Simulation summary

Crystal; Symmetry; Method; Mean bond length between the Au site and its 2 nearest neighbours [Å]
InAu7O4; C2/m; DFT (PBEsol); 2.034
AuH4BiO4; P2/m; PBE+D3(BJ); 2.028